Computed values

compound	symmetry	method	remark	result
TiNb2Re	Fm-3m	r²SCAN	-	root-mean-square Fermi velocity 5.61 10⁵ m/s
YB2C2	P4/mbm	r²SCAN	-	volume 10 Å³/atom
CsLiWO4	I-4	r²SCAN	-	density 4.46 g/cm³; energy above competing phases -25 meV/atom; cohesive energy 5.51 eV/atom
K4GeO4 (potassium orthogermanate)	I-42m, no. 121	r²SCAN	-	magnetic moment 0.0 μB/atom
AuGa4Zn4	I4/mmm, no. 139	r2SCAN, from the optical spectrum	-	plasma energy of the free electrons 9.44 eV
Be7LiOs2Si2	R3m, no. 160	r²SCAN	-	phonon-limited resistivity at 300 K along the best direction in r2SCAN 48.91 μΩ cm; ratio of the highest to the lowest resistivity by direction in r2SCAN 1.17; phonon-limited resistivity at 77 K by Ziman's formula in r2SCAN 4.46 μΩ cm; rise of the phonon-limited resistivity with temperature at 300 K 0.472 % per K; Drude lifetime of the electrons at 300 K in r2SCAN 10.5 fs; plasma energy in r2SCAN 3.01 eV
HgIn5Ni6	Pmm2, no. 25	r2SCAN+rVV10	-	density 9.27 g/cm³; cohesive energy 3.79 eV/atom; states at Fermi level 0.386 per eV per atom
L10 titanium aluminide	-	PBEsol	-	phonon-limited resistivity at 300 K along the best direction 16.43 μΩ cm; ratio of the highest to the lowest resistivity by direction 1.80; phonon-limited resistivity at 77 K by Ziman's formula 2.40 μΩ cm; rise of the phonon-limited resistivity with temperature at 300 K 0.38 % per K; Drude lifetime of the electrons at 300 K 10.4 fs; plasma energy in PBEsol 4.93 eV
CeFeNP	P4/nmm, no. 129	r²SCAN	-	largest atomic moment 0.67 μB; magnetisation 0.00 T; size of the spin polarisation at Fermi level 0.0 %; lead of parallel spins over the best other order -9.7 meV per magnetic atom
BaO4Tb2	Pnma, no. 62	r²SCAN	4f moments left out	magnetic moment 0.0 μB/atom
BaCsP	P6_3/mmc, no. 194	r2SCAN+rVV10	-	formation energy -0.9 eV/atom
Hg2MgSe3	P3m1, no. 156	r2SCAN with spin-orbit coupling	-	share of the conduction edge's spins on one axis in r2SCAN 50 %; spin splitting at the conduction edge in r2SCAN 4 meV; spin splitting at the valence edge in r2SCAN 3 meV; Rashba coefficient of the conduction edge in r2SCAN 1.05 eV Å; Rashba coefficient of the valence edge in r2SCAN 0.12 eV Å